DFT results

## diamond cubic Si [Fd-3m], complex formed by a substitutional platinum dopant and an oxygen interstitial defect, charge +1, spin 1/2, about Cs symmetry, nucleus: Si with 1 Pt at 2.33 Å and 3 Si at 2.35 to 2.37 Å, 2.33 Å from the atom with the most spin
DD-PBE0 on HSE06 geometries results
remark: probably depends on the cell's size; the isotropic part lacks core polarization
²⁹Si a$_{iso}$: -16.3 MHz
b(²⁹Si) (A∥ = a + 2b): -13.1 MHz